{"compound": "dinickel boride (Ni2B)", "space_group": "I4/mcm", "system": "(101) face, no spin", "method": "r2SCAN meta-GGA", "surface formation energy [J/m^2]": 2.51}
{"compound": "L10 PtZn", "system": "(102) face", "method": "r2SCAN meta-GGA", "surface formation energy [J/m^2]": 1.68}
{"compound": "Sr3As4", "space_group": "Fdd2", "system": "(100) face", "method": "r2SCAN+rVV10", "surface formation energy [J/m^2]": 0.69}
{"compound": "Hf6InN", "space_group": "R-3", "system": "(10-11) face", "method": "r2SCAN meta-GGA", "surface formation energy [J/m^2]": 1.95}
{"compound": "Mn2Fe", "space_group": "I4/mmm", "system": "(110) face", "method": "r2SCAN meta-GGA", "surface formation energy [J/m^2]": 1.83}
{"compound": "VCr2C2", "space_group": "Cmcm", "system": "(001) face", "method": "r2SCAN meta-GGA", "surface formation energy [J/m^2]": 2.38}
{"compound": "LaRuGe3", "space_group": "I4mm", "system": "(101) surface", "method": "r2SCAN meta-GGA", "surface formation energy [J/m^2]": 1.29}
{"compound": "LuTi8Nb8Sb7O48", "space_group": "P1", "system": "(110) face", "method": "r2SCAN meta-GGA", "surface formation energy [J/m^2]": 0.92}
{"compound": "magnesium orthovanadate (Mg3V2O8)", "space_group": "Cmce", "system": "(130) face", "method": "r2SCAN meta-GGA", "surface formation energy [J/m^2]": 0.94}
{"compound": "Rb3W2N5", "space_group": "I41", "system": "(121) surface", "method": "r2SCAN meta-GGA", "remark": "perhaps lowered by a distortion", "surface formation energy [J/m^2]": 0.88}
{"compound": "IrGa3", "space_group": "P42/mnm", "system": "(111) face", "method": "r2SCAN meta-GGA", "surface formation energy [J/m^2]": 0.80}
{"compound": "FeIn3", "space_group": "P42/mnm", "system": "(001) face, no spin", "method": "DFT-LDA", "remark": "may be polar", "surface formation energy [J/m^2]": 1.31}
{"compound": "Ti3ZnO", "space_group": "Cmcm", "system": "(130) face", "method": "r2SCAN meta-GGA", "surface formation energy [J/m^2]": 1.83}
{"compound": "Bi6VO12", "space_group": "R-3", "system": "(0001) face", "method": "r2SCAN meta-GGA", "remark": "perhaps lowered by a distortion", "surface formation energy [J/m^2]": 0.19}
{"compound": "A15 Mo3Al", "system": "(110) face", "method": "r2SCAN meta-GGA", "surface formation energy [J/m^2]": 3.05}
{"compound": "FeCoB2", "space_group": "Pmc21", "system": "(102) face", "method": "r2SCAN meta-GGA", "surface formation energy [J/m^2]": 2.20}